First-principles data

With a device simulation on DFT inputs, we obtain for rhombohedral MgGe4S2 (R-3m) (wavelength: 850, thickness: 1500, diameter: 30, bias: 3, gap: HSE06, bands: hse06, electron mobility: 640, hole mobility: 277) (remark: with an input set by hand) a μ_e in the photodiode of 640.0 cm2/V·s and a mobility μ_p of holes in the photodiode material of 277.0 cm2/V·s.